Computed values

revTPSS gives orthorhombic In₂CuPd₅ (space group No. 55) a formation energy of -0.47 eV/atom.
r²SCAN+rVV10 predicts that orthorhombic IrZr₃N (space group No. 63) has a formation energy of -1.29 eV/atom.
DFT (r2SCAN) gives tetragonal Sc₅BS₄ (space group No. 87) a formation energy of -1.87 eV/atom.
DFT (r2SCAN) predicts that SrNi2Ir3 (space group P6/mmm) has a formation energy of -0.16 eV/atom.